Computed values

Ca6Si2SO (C2/m) | MACE-MPA-0+D3(BJ) (machine-learned potential) | formation energy from the elements: -1.29 eV per atom
ZnCd3SSe3 (Pm), neutral Se-site vacancy (V_Se) (site 3 of 3), 32-atom cell | r²SCAN | average outward movement of the atoms coordinating the defect site: -0.314 Å | maximum displacement of a host atom from its unrelaxed position: 0.734 Å
Sc6N5 (C2/m) | GGA-PBEsol | Debye characteristic temperature from elastic data: 811.5 K
Al4CuNi2Pt (Pmmm), neutral Cu-on-Ni antisite defect (Cu_Ni) (site 2 of 2), 32-atom cell, from the pure elements | r2SCAN+rVV10 | formation energy: 0.90 eV
Mo2WNbSi8 (I4/mmm), neutral Si-site vacancy (V_Si) (next to 1 Mo, 2 Nb, 5 Si and 2 W), 24-atom cell, from the pure elements | r²SCAN | formation energy: 2.96 eV
HfIrCu4 (F-43m), neutral Cu-on-Ir antisite, 24-atom cell | r²SCAN | average outward movement of the atoms coordinating the defect site: 0.001 Å | maximum displacement of a host atom from its unrelaxed position: 0.052 Å
RuY7I12 (R-3), Br replacing I (Br_I) (site 1 of 2), 1 in 24 | r²SCAN (remark: doubtful: the cell may not be fully relaxed) | unit cell dimension a: 15.63 Å | c-axis lattice parameter: 10.71 Å | average nearest-neighbor distance at the 3-coordinate dopant site: 3.032 Å | ΔV_atom/V_atom: -1.432 %
Ag3Pt2, film with its surfaces parallel to the (110) planes, about 9 Å thick ({210} on the underlying cubic axes), with Au for the outermost Ag | HSE | vacuum work function: 4.96 eV